Calculated properties

compound  case  theory  remark  nuclear quadrupole coupling constant C_Q of ⁷¹Ga [MHz]
a-InGaZnO4  Ga atom (bonded to 4 O; 3.97 Å from the defect) at an O vacancy (charge 0; the missing O was bonded to 2 In and 1 Ga; nearest metals In at 1.9 Å, In at 1.9 Å, Ga at 3.0 Å, In at 3.1 Å and Ga at 3.5 Å)  LAK on r²SCAN geometries  such values missed their lab check; a learned potential made the glass; the sign means little, as η is near 1  -14.7